Computed values

PET-OMat-S (machine-learned potential) run on tetragonal Fe8Co2InSn (space group I4/mmm) finished: lowest zone-centre optic mode frequency (negative when imaginary) = 103.1 cm⁻¹
PET-MAD-S 1.6 (machine-learned potential) run on orthorhombic ZrSc2Pt3Pd3In3 (space group Imm2) finished: lowest zone-centre optic mode frequency (negative when imaginary) = -38.30 cm⁻¹
PET-OMat-S (machine-learned potential) run on cubic Ni3Pb (space group Pm-3m), on the lattice of Pt3Pb finished: lowest zone-centre optic mode frequency (negative when imaginary) = -40.77 cm⁻¹
PBEsol run on LaYMo2N6 (space group Pm), +2.4% uniaxial strain along [001] finished: lowest zone-centre optic mode frequency (negative when imaginary) = 53.04 cm⁻¹
r²SCAN run on monoclinic Cs2NaInBr4 (space group P2/m) finished: lowest zone-centre optic mode frequency (negative when imaginary) = 16.67 cm⁻¹
PBEsol run on tetragonal Mn2CoGa (space group P4mm), on the lattice of Mn2CoAl (remark: doubtful) finished: lowest zone-centre optic mode frequency (negative when imaginary) = 188.9 cm⁻¹
PET-OMAD-S (machine-learned potential) run on IrO2 (space group P42/mnm), -1% uniaxial strain along [100] finished: lowest zone-centre optic mode frequency (negative when imaginary) = 161.7 cm⁻¹
PBEsol run on trigonal NaScS2 (space group P-3m1) finished: lowest zone-centre optic mode frequency (negative when imaginary) = 118.2 cm⁻¹, average high-frequency dielectric constant = 6.283, lattice thermal conductivity at room temperature, averaged over x, y and z = 6.144 W/(m K), κL perpendicular to c at room temperature = 7.807 W/(m K), κL along the c axis at room temperature = 2.820 W/(m K), direction-averaged lattice contribution to the thermal conductivity at room temperature with every element isotopically pure = 6.166 W/(m K)